Calculated properties

PBE+D3 run on LiNbO3-type ZnGeO3 [R3c], (11-20) surface, 7.6 Å film (remark: doubtful: it includes the strain energy of another functional's geometry) finished: γ_surf = 1.26 J/m2
WC run on Li2Mg4CoAu [R-3m], (11-20) surface, 9.0 Å film (remark: doubtful: it includes the strain energy of another functional's geometry) finished: γ_surf = 1.14 J/m2
AM05 run on NiZrP₂ [P4/nmm, no. 129], (100) slab, t_film = 7.2 Å (remark: doubtful: it includes the strain energy of another functional's geometry) finished: γ_surf = 1.89 J/m2
GGA-PBEsol run on TiSiC₂ [P3m1, no. 156], (112̄0) slab, t_film = 8.1 Å finished: γ_surf = 2.08 J/m2
MACE-MPA-0 (machine-learned potential) run on half-Heusler YAuPb, (110) slab, t_film = 11.9 Å finished: γ_surf = 0.85 J/m2
GGA-PBEsol run on Al₂Cu [Pmmm, no. 47], (110) slab, t_film = 6.5 Å finished: γ_surf = 1.04 J/m2
BLYP run on ScSnSe₂I [I4̄m2, no. 119], (100) slab, t_film = 9.0 Å (remark: doubtful: it includes the strain energy of another functional's geometry) finished: γ_surf = 0.04 J/m2
GGA-PBE run on calcium hydride chloride [P6₃/mmc, no. 194], (112̄0) slab, t_film = 5.8 Å finished: γ_surf = 0.53 J/m2